Calculated properties

Calculations on the band of the antisymmetric C-H stretch of CH2 bonded to two C (mixed with the antisymmetric C-H stretch of CH2 bonded to C and Si; one mode per cell) at the reacting site before the step O-H* + O-Si(nPr)Cl2* → (O)2Si(nPr)Cl* + HCl (earlier: Si(nPr)Cl3 binds at O-H and loses Cl as HCl) on amorphous SiO2 with 4.1 OH per nm² (1.5 nm² cell) with r²SCAN+rVV10 (remark: one small patch, and a learned potential made the glass) yield a mean length of the stretching bonds of 1.095 Å, a Cartesian force constant between the bond's two atoms (along the bond) of 29.2 eV/Å² and a share of the named motion in the band of 59 %.